Computed values

According to rev-vdW-DF2, the reaction Si2H6* → SiH3SiH2* + H* on Si-terminated NiSi2(111) precovered with 5.2 CH2CHCH2 per nm² (1.15 nm² cell) (remark: this method missed its lab check on clean surfaces' barriers; the layer has a lower arrangement that the search missed; the surface itself rearranges; counts from the reactant's rearranged layer; the search may have missed a lower arrangement of the layer) has an energy of the transition state relative to the gas-phase reactant of 1.19 eV and an energy of the transition state less that on the clean surface, both relative to the gas of 1.00 eV.
At the r²SCAN+rVV10//rev-vdW-DF2 level, the reaction H2O* → OH* + H* on Ru(0001) precovered with 2.9 PF3 per nm² (1.02 nm² cell) (remark: the same calculation in rev-vdW-DF2 missed its lab check on clean surfaces' barriers; any barrier to entering the layer is left out) shows an energy of the transition state relative to the gas-phase reactant of 0.08 eV.
At the rev-vdW-DF2 level, the dissociation of adsorbed (CH3)2NNH2 into adsorbed CH3N(CH2)NH2 and H on CH2CHCH2-precovered Mo(110) (2.7 CH2CHCH2 per nm²) (slab cell with a surface area of 1.12 nm²) (remark: this method missed its lab check on clean surfaces' barriers; any barrier to entering the layer is left out) shows an energy of the transition state relative to the gas-phase reactant of -0.59 eV.
According to r²SCAN+rVV10//rev-vdW-DF2, the reaction Al(CH3CH(CH2)CH3)3* → Al(CH3CH(CH2)CH3)2* + CH3CH(CH2)CH3* on Al-terminated RuAl(100) precovered with 1.9 Me-amd per nm² (1.61 nm² cell, Me-amd: N,N'-dimethylacetamidinate) (remark: the same calculation in rev-vdW-DF2 missed its lab check on clean surfaces' barriers; the barrier may be far too high, as the path may not begin at the reactant's lowest pose; the saddle has no imaginary mode on a rigid slab; any barrier to entering the layer is left out) has an energy of the transition state relative to the gas-phase reactant of -0.76 eV.
At the rev-vdW-DF2 level, the reaction RhCp(CO)2* → RhCp(CO)* + CO* on Rh(100) (remark: this method missed its lab check) shows an energy of the transition state relative to the gas-phase reactant of -3.98 eV.
At the r²SCAN+rVV10//rev-vdW-DF2 level, the dissociation of adsorbed HCOOH into adsorbed HCOO and H on PF3-precovered Ir(111) (2.9 PF3 per nm²) (slab cell with a surface area of 1.03 nm²) (remark: the same calculation in rev-vdW-DF2 missed its lab check on clean surfaces' barriers; any barrier to entering the layer is left out) shows an energy of the transition state relative to the gas-phase reactant of -0.56 eV.
At the optB88-vdW//rev-vdW-DF2 level, the Al(CH3)2–H bond-breaking step AlH(CH3)2* → Al(CH3)2* + H* on Al-terminated Al3Ti(110) with 3.6 CH3CH(CH3)O nm⁻² preadsorbed (slab cell with a surface area of 1.4 nm²) (remark: the same calculation in rev-vdW-DF2 missed its lab check on clean surfaces' barriers; the layer rearranges into a higher form than its reference, and a lower one may exist; the barrier may be too low, as DFT didn't follow the whole path) shows an energy of the transition state relative to the gas-phase reactant of -0.03 eV.
At the optB88-vdW//rev-vdW-DF2 level, the reaction SiH3N(CH3)2* → N(CH3)2* + SiH3* on Si-terminated IrSi(011) (axes b < a < c) precovered with 5.1 F per nm² (slab cell with a surface area of 1.57 nm²) (remark: the same calculation in rev-vdW-DF2 missed its lab check on clean surfaces' barriers; the surface itself rearranges; any barrier to entering the layer is left out; only an estimate, as no saddle converged) shows an energy of the transition state relative to the gas-phase reactant of -0.30 eV.
According to RPBE//rev-vdW-DF2, the reaction SiH2I2* → SiH2I* + I* on Si-terminated NbSi2(10-12) precovered with 13.7 Si per nm² (1.53 nm² cell) (remark: the layer has a lower arrangement that the search missed) has an energy of the transition state relative to the gas-phase reactant of 0.72 eV.
At the r²SCAN+rVV10//rev-vdW-DF2 level, MoO2Cl2(ads) → MoOCl2(ads) + O(ads) on Mo3Si(110) (Si termination, Mo precoverage 17.7 nm⁻²) (slab cell with a surface area of 1.35 nm²) (remark: the same calculation in rev-vdW-DF2 missed its lab check on clean surfaces' barriers; the barrier may be far too high, as the path may not begin at the reactant's lowest pose) shows an energy of the transition state relative to the gas-phase reactant of -7.59 eV.
According to rev-vdW-DF2, the surface reaction Si3H8* → SiH3SiH2SiH2* + H* on the (110) face of CsCl-type RuSi with mixed Ru–Si termination and 2.1 preadsorbed C(CH2)3 per nm² (0.97 nm² cell, tmm: trimethylenemethane) (remark: this method missed its lab check on clean surfaces' barriers) has an energy of the transition state relative to the gas-phase reactant of -2.44 eV and an energy of the transition state less that on the clean surface, both relative to the gas of 0.68 eV.
At the RPBE//rev-vdW-DF2 level, the splitting of surface-bound SiBr2I2 into surface-bound SiBr2I and one iodine adatom on the silicon/titanium-terminated (131) face of C54 TiSi2 (a-axis shortest, c-axis longest) (remark: it probably has a faster way to split; a reactant or product has no intact minimum; further bonds break past the saddle) shows an energy of the transition state relative to the gas-phase reactant of -1.01 eV.
At the rev-vdW-DF2 level, the reaction Co(acac)2* → Co(CH3C(O)CHC(CH2)O)(acac)* + H* on Si-terminated CoSi2(111) precovered with 2.7 acac per nm² (1.49 nm² cell, acac: acetylacetonate) (remark: this method missed its lab check on clean surfaces' barriers; the barrier may be far too high, as the path may not begin at the reactant's lowest pose; the surface itself rearranges; the layer rearranges into a higher form than its reference, and a lower one may exist; the search may have missed a lower arrangement of the layer) shows an energy of the transition state relative to the gas-phase reactant of 1.02 eV.
At the rev-vdW-DF2 level, SiH3N(CH3)2_ad → N(CH3)2_ad + SiH3_ad on Br-precovered TaSi2(10-12) (Si-term., 7.9 Br_ad/nm²) (slab cell with a surface area of 1.53 nm²) (remark: this method missed its lab check on clean surfaces' barriers; the layer has a lower arrangement that the search missed; the saddle has no imaginary mode on a rigid slab; the surface itself rearranges; the layer rearranges into a higher form than its reference, and a lower one may exist; may include a further rebuilding of the surface; a lower path, on which other bonds change too, may exist) shows an energy of the transition state relative to the gas-phase reactant of 3.07 eV.
At the RPBE//rev-vdW-DF2 level, H abstraction from adsorbed Cu(acac)2, giving Cu(CH3C(O)CHC(CH2)O)(acac)* and H*, on θ-CuAl2(001) (Al termination) bearing a CH3CH(CH2)CH3 precoverage of 2.7 nm⁻² (1.83 nm² cell, acac: acetylacetonate) (remark: the surface itself rearranges; the layer rearranges into a higher form than its reference, and a lower one may exist; the search may have missed a lower arrangement of the layer) shows an energy of the transition state relative to the gas-phase reactant of 0.96 eV.
According to r²SCAN+rVV10//rev-vdW-DF2, the elementary step Ta(CH3)3Cl2* → Ta(CH3)3Cl* + Cl* on the Cl-precovered (7.2 per nm²) Al-terminated Al3Ta(110) surface (slab cell with a surface area of 1.4 nm²) (remark: the same calculation in rev-vdW-DF2 missed its lab check on clean surfaces' barriers; the layer has a lower arrangement that the search missed; the barrier may be far too high, as the path may not begin at the reactant's lowest pose; the surface itself rearranges; counts from the reactant's rearranged layer; may include a further rebuilding of the surface; only an estimate, as no saddle converged) has an energy of the transition state relative to the gas-phase reactant of 1.08 eV.